Computed values

compound & space group & case & functional & net spin on the atom (in its Voronoi cell) [electrons] & net s spin on the atom (in its PAW sphere) [electrons] & net p spin on the atom (in its PAW sphere) [electrons] & net d spin on the atom (in its PAW sphere) [electrons] \\
\hline
diamond cubic Si & #227 & defect pair of Ag at a substitutional site and a H interstitial, charge +1, spin 1/2, about C1 symmetry, nucleus: Si with 4 Si at 2.33 to 2.36 Å, 6.14 Å from the atom with the most spin & HSE06 hybrid DFT & 0.031 & 0.001 & 0.011 & 0.002 \\